Calculated properties

compound  space group  theory  theoretical E_gap [eV]
tetragonal FeNiB  P4/mbm, no. 127  DFT-r2SCAN  0.00
ZnCrO4  I-4  DFT-HSE06  3.67
monoclinic PbBiVO5  C2/m, no. 12  DFT-HSE06  3.70
HfTiMoO7  P21/m  G0W0 with spin-orbit coupling  3.91
monoclinic Y4Ga2O9  P2_1/c, no. 14  DFT-HSE06  5.36
Cs2KLuH6  Fm-3m  DFT-HSE06  4.08
monoclinic In4B9N13  Cm, no. 8  DFT-r2SCAN  0.22
orthorhombic CdV7F16  Immm, no. 71  r2SCAN+U  1.61